According to RPBE, a single Co adatom on Cu(111) with a quarter monolayer of C (remark: the same calculation in r2SCAN+rVV10 missed its lab check on metal adatoms; the adatom is metastable, as it's lower once it enters or rearranges the surface; functionals disagree on its spin; the added element's arrangement is assumed) has an adatom adsorption energy E_ads (gas-phase atom as zero, negative if bound) of -5.619 eV.
At the DFT (PBEsol) level, a single Ru adatom on Ta(110) with 0.25 ML Pb substituted into the top layer (remark: the same calculation in r2SCAN+rVV10 missed its lab check on metal adatoms; the added element's arrangement is assumed) shows an adatom adsorption energy E_ads (gas-phase atom as zero, negative if bound) of -7.105 eV.